trigonal YAgS2 (P-3m1, no. 164), on the lattice of YAgSe2 by DD-r2SCANH => calculated minimum direct band gap 3.441 eV
tetragonal CdAl2Te4 (P-42m, no. 111), on the lattice of ZnAl2Te4 by B3LYP => calculated minimum direct band gap 2.651 eV
rhombohedral Lu2PbI2 (R-3m, no. 166), -1.5% biaxial strain in the (0001) plane by HSE06+D3(BJ) => calculated minimum direct band gap 0.910 eV, ΔE vs. the undeformed cell 3.850 meV atom⁻¹, mean in-plane stress σ_∥ (positive = tensile) -1.229 GPa
orthorhombic AlBP2 (Pmn21, no. 31), +2.4% uniaxial strain along [001] by M11 => calculated minimum direct band gap 5.686 eV
orthorhombic Sn3SiO8 (Cmmm, no. 65) by LAK => calculated minimum direct band gap 2.271 eV
rhombohedral Rb4KH5 (R-3m, no. 166) by HSE => calculated minimum direct band gap 3.979 eV
cinnabar CdTe (P3121), +1.2% biaxial strain in the (10-10) plane by HLE16 => calculated minimum direct band gap 0.972 eV [measured: unstrained CdTe (sphalerite, F-43m): band gap = 1.5 eV (at Γ)]
tetragonal NaAgHgSiTe4 (I-4, no. 82) by HSE => calculated minimum direct band gap 1.498 eV
tetragonal Cs2SbO3F (I4mm, no. 107) by HISS => calculated minimum direct band gap 3.816 eV
orthorhombic Ba2GeSe4 (Ama2, no. 40), -1.6% biaxial strain in the (001) plane by r²SCAN => calculated minimum direct band gap 2.272 eV
orthorhombic KLiCu2Br4 (I222, no. 23) by evGW0@r2SCAN => calculated minimum direct band gap 4.743 eV
cubic magnesium hexafluorostannate (Fm-3m, no. 225), at 4 GPa by LC-ωPBE => calculated minimum direct band gap 13.78 eV
rhombohedral LaInTe2 (R3m, no. 160), +2% uniaxial strain along [11-20], other dimensions held by SCAN0 => calculated minimum direct band gap 2.870 eV
rhombohedral ScKS2 (R-3m, no. 166) by HSE => calculated minimum direct band gap 3.727 eV
orthorhombic K4Cu4SeS3 (Imm2, no. 44), +2.4% biaxial strain in the (010) plane by DD-RSH-CAM => calculated minimum direct band gap 2.088 eV
orthorhombic KBiTi2O6 (Pmm2, no. 25) by r²SCAN => calculated minimum direct band gap 3.514 eV [measured: K0.5Bi0.5TiO3 (alloy, P4mm): optical gap = 3.01 eV (ceramic, direct, (αhν)^2 plot, UV-visible Tauc plot)]